Calculated properties

## W2MoGeSi5(010) [No. 42], 6.8 Å film
DFT-LDA results
density of states within about 0.2 eV of the Fermi level: 0.723 states/eV per atom

## ordered W0.5Mo0.5Si2(100) [No. 12], 15.6 Å film
GGA-PBE results
density of states within about 0.2 eV of the Fermi level: 0.301 states/eV per atom

## Fe, (001) film, about 10 Å thick, with Co for the outermost Fe
GGA-PBEsol results
density of states within about 0.2 eV of the Fermi level: 0.999 states/eV per atom
spin polarisation near the Fermi level: -13.25 %
largest spin moment on one atom: 2.535 μB

## PtSeTe [No. 8]
rev-vdW-DF2 results
density of states within about 0.2 eV of the Fermi level: 0.360 states/eV per atom

## Ta2TiC3(001) [No. 71], 14.0 Å film
DFT-LDA results
density of states within about 0.2 eV of the Fermi level: 0.336 states/eV per atom

## MnFe2Ni3 [P2/m], (001) surface, 12.2 Å film
GGA-PBEsol results
density of states within about 0.2 eV of the Fermi level: 1.051 states/eV per atom
spin polarisation near the Fermi level: -11.49 %
largest spin moment on one atom: 2.822 μB

## ordered W0.8Mo0.2(0001) [No. 166], 9.1 Å film
GGA-PBEsol results
density of states within about 0.2 eV of the Fermi level: 0.714 states/eV per atom

## HfTa2C3(001) [No. 139], 20.2 Å film
r²SCAN results
density of states within about 0.2 eV of the Fermi level: 0.307 states/eV per atom

## Au3In [Pmmn], (100) surface, 9.6 Å film
PBE+D3(BJ) results
density of states within about 0.2 eV of the Fermi level: 0.437 states/eV per atom

## titanium, slab model of the (10-10) surface, about 10 Å thick, with Al for the outermost Ti
RPBE results
density of states within about 0.2 eV of the Fermi level: 1.281 states/eV per atom

## TiW(001) [No. 11], 20.5 Å film
GGA-PBE results
density of states within about 0.2 eV of the Fermi level: 1.259 states/eV per atom

## rock-salt hafnium(III) nitride(001), 18.0 Å film
GGA-PBEsol results
density of states within about 0.2 eV of the Fermi level: 0.292 states/eV per atom

## epsilon-FeSi-type nickel monosilicide
AM05 results
density of states within about 0.2 eV of the Fermi level: 0.327 states/eV per atom

## B2 AuZn(110) [No. 221], 6.7 Å film
GGA-PBEsol results
density of states within about 0.2 eV of the Fermi level: 0.405 states/eV per atom

## Ta [Im-3m], (110) surface, 11.6 Å film
DFT-LDA results
density of states within about 0.2 eV of the Fermi level: 1.390 states/eV per atom

## TiWCN(11-20) [No. 156], 7.2 Å film
DFT-LDA results
density of states within about 0.2 eV of the Fermi level: 0.562 states/eV per atom

## tantalum(III) nitride(11-20) [No. 187], 8.7 Å film
DFT-LDA results
density of states within about 0.2 eV of the Fermi level: 0.511 states/eV per atom

## CaMnCoP2(100) [No. 119], 3.8 Å film
GGA-PBEsol results
remark: doubtful
density of states within about 0.2 eV of the Fermi level: 1.260 states/eV per atom

## ditantalum pentoxide, slab model of the (010) surface, about 13 Å thick, with Se for the outermost O
GGA-PBEsol results
density of states within about 0.2 eV of the Fermi level: 0.380 states/eV per atom

## C49 hafnium disilicide(001), 3.6 Å film
r²SCAN results
remark: doubtful
density of states within about 0.2 eV of the Fermi level: 0.575 states/eV per atom

## MgIn [P4/mmm], (110) surface, 18.3 Å film
WC results
density of states within about 0.2 eV of the Fermi level: 0.424 states/eV per atom

## ordered Hf0.5Ti0.5Ge0.5Si1.5(100) [No. 5], 6.4 Å film
GGA-PBEsol results
density of states within about 0.2 eV of the Fermi level: 0.575 states/eV per atom

## MoP2 [Cmc21], (010) surface, 22.3 Å film
r2SCAN+rVV10 results
density of states within about 0.2 eV of the Fermi level: 0.198 states/eV per atom

## gallium(III) antimonide(100) [No. 119], 8.3 Å film
GGA-PBE results
density of states within about 0.2 eV of the Fermi level: 0.382 states/eV per atom